{"formula": "beta-Si3N4", "sg": "P63/m", "case": "(V_N + Ti_Si) complex, charge 0, spin 1/2, on the N site with 3 Si at a mean 1.73 Å, about Cs symmetry, nucleus: N with 3 Si at 1.73 to 1.75 Å, 3.51 Å from the atom with the most spin, mean of 2 alike", "xc": "HSE", "¹⁴N Fermi contact hyperfine constant [MHz]": 4.79, "nitrogen-14 anisotropic hyperfine parameter (A∥ − a)/2 [MHz]": 1.06, "¹⁴N nuclear quadrupole coupling constant [MHz]": -2.39, "electric field gradient asymmetry parameter": 0.21, "spin density integrated over the atom's Voronoi cell [electrons]": 0.019, "s-orbital spin population in the atom's PAW sphere [electrons]": 0.002}